DFT results

Crystal; Symmetry; Method; Polycrystalline shear modulus in the Voigt-Reuss-Hill approximation [GPa]; Young's modulus E in the Hill approximation [GPa]; ν_VRH; Vickers hardness (empirical model) [GPa]; Longitudinal wave velocity of the polycrystalline aggregate [km/s]; Transverse elastic wave velocity in the polycrystal [km/s]
InB3P3As; Cm; PET-OMat-S (machine-learned potential); 58.84; 148.2; 0.260; 8.884; 6.566; 3.742